Calculated properties

At the SevenNet-0 (machine-learned potential) level, a neutral Sn-site vacancy (VSn) (next to 6 Ca and 3 Sr) in SnCaSr (space group No. 157) (27-site supercell, all Δμ = 0 relative to the elemental phases) shows a formation energy E_f of 2.33 eV.
According to r2SCAN+SOC, a neutral Au vacancy (site 3 of 5) in Au12Ag3Cu (space group P4/mmm) (32-atom cell, from the pure elements) (remark: doubtful: it includes the strain energy of another functional's geometry) has a formation energy E_f of 0.79 eV.